DFT results

r2SCAN run on Zn2HgSb3 (space group Pbca) finished: bulk modulus = 51 GPa
r2SCAN run on Al3GaAs4 (space group P-43m) finished: volume = 23 Å³/atom
HSE06 run on Ti2CoCaO6 (space group P42/nmc) (remark: the magnetic order is undecided) finished: largest atomic moment = 2.58 μB, magnetisation = 0.00 T, lead of parallel spins over the best other order = 0.0 meV per magnetic atom
r2SCAN run on LiVO3 (space group P21) finished: hydrostatic piezoelectric coefficient = 1.8 pC/N, least principal strain coefficient in a field along the polar axis = -6.3 pC/N, largest piezoelectric shear coefficient = 11.9 pC/N, largest coupling of a shear thickness vibration = 2.9 %, sensing figure of a clamped film = 4.3 GV/m
r2SCAN run on SrCrO4 (strontium chromate) (space group P21/c), (120) slab, NM calculation finished: surface energy = 0.4 J/m2
a photodiode's simulation (drift-diffusion, with HSE06's gap and AMSET on r2SCAN's bands) run on AlScN2 (space group Pmc21) finished: photodiode bandwidth = 1.90 GHz, bandwidth-efficiency product = 1.90 GHz, saturation current density = 167.9 A/cm², quantum efficiency at 193 nm = 100 %
TASK run on MgAs2Cl2 (space group P-3m1) finished: calculated excess of the least direct gap over the band gap in TASK = 0.38 eV
r2SCAN run on Ti6Ta2CN7 (space group R-3m) finished: formation energy = -1.7 eV/atom